1. wurtzite LiF in P63mc, -1% biaxial strain in the (11-20) plane: WC energy difference ΔE with respect to the unstrained lattice 0.486 meV atom⁻¹, mean biaxial stress (tension positive) -0.569 GPa
2. niobium nitride in No. 109: HSEsol computed bandgap 0.9 eV; vs experiment: NbN (δ, cubic, Fm-3m): band gap 0 eV (a metal, no gap)
3. Mg10RhNi3 in No. 194: DFT-PBE atomic volume 18 Å3/atom
4. Mg2Ge3O8 in P63mc: rigid-ion Morse (force field) minimum optical phonon frequency ω_min at the Γ point (imaginary modes negative) 71.69 cm⁻¹
5. Sn2Ge3Se3Te2 in No. 160, +1.2% [010] uniaxial strain: DFT-PBEsol energy difference ΔE with respect to the unstrained lattice 0.749 meV atom⁻¹, axial stress under uniaxial loading (tensile positive) 0.806 GPa
6. GaAlNP in No. 26, (001)-plane biaxial strain: +0.75%: DFT-PBEsol longest center-to-vertex distance in the Al coordination polyhedron 1.904 Å, out-of-plane strain ε⊥ for the (001) orientation -0.370 %
7. LaCo2As2 in No. 139: DFT-PBE N(EF) 0.493 states/eV per atom, spin polarization near EF 7.24 %, highest spin magnetic moment among all atomic sites 0.798 μB
8. Cs2SnBrI5 in No. 107: PET-OMAD-S (machine-learned potential) (remark: without LO-TO splitting) maximum zone-center phonon frequency (no LO-TO splitting) 182 cm⁻¹